Calculated properties

## WMo8 (space group I4/mmm), under biaxial strain of +2.4% in the (100) plane
DFT-HSE06 results
DOS within ~0.2 eV of E_F: 0.435 states/eV per atom
E_strain: 32.59 meV/atom
half-trace of the in-plane stress tensor (compression negative): 13.55 GPa

## AlZn3 (space group R-3m), under biaxial strain of -1.5% in the (0001) plane
r²SCAN-L results
DOS within ~0.2 eV of E_F: 0.301 states/eV per atom

## Au3ZnGa2 (space group P4/mmm), using the Ir3ZnGa2 cell parameters
r²SCAN+SOC results
DOS within ~0.2 eV of E_F: 0.187 states/eV per atom

## ScCu5 (space group F-43m)
WC results
DOS within ~0.2 eV of E_F: 0.600 states/eV per atom

## Ti3MoIr2 (space group Cmmm)
OFR2 results
DOS within ~0.2 eV of E_F: 0.416 states/eV per atom

## Ba2MgAu (space group P3m1)
WC results
DOS within ~0.2 eV of E_F: 0.961 states/eV per atom

## SrLa2InN (space group P4/mmm)
LDA (VWN) results
DOS within ~0.2 eV of E_F: 0.635 states/eV per atom

## Y2GaSi2 (space group Immm)
vdW-DF3-opt1 results
DOS within ~0.2 eV of E_F: 0.490 states/eV per atom